Calculated properties

Formula	Space group	Case	Theory	Remark	Result
NiFe2Se4	C2/m, no. 12	-	r²SCAN	doubtful	net magnetic moment μ 0.55 μB/atom
Ba3Ge2Si2	Immm, no. 71	Al substituting for Si, substitution level 1/10	PET-OMAD-S (machine-learned potential)	-	ΔE_sub 0.08 eV
orthorhombic Ba2SiO4	Pnma, no. 62	Ga substituting for Si, substitution level 1/4	HISS	-	theoretical largest energy gap near the Fermi level 4.738 eV; theoretical HOMO-LUMO energy gap ΔEHL 1.020 eV; total magnetic moment per cell 1 Bohr magnetons; maximum atom-resolved spin moment 0.468 Bohr magnetons
V3S4	P6_3/m, no. 176	-	N12	-	density of states N(E) averaged over approximately EF ± 0.4 eV 0.613 states/eV per atom